Within PBE+rVV10L, B6N3SbP2 (P31m, trigonal) (remark: doubtful: it includes the strain energy of another functional's geometry) is found to have a B2NP–B2NSb mixing energy (P3m1 endmembers as reference) of 46.14 meV atom⁻¹.

B6N3Sb2P (P31m, trigonal) was studied in DFT-PBE (remark: doubtful: the cell and its end members may not have kept one structure), where its B2NP–B2NSb mixing energy (P3m1 endmembers as reference) equals 51.38 meV atom⁻¹.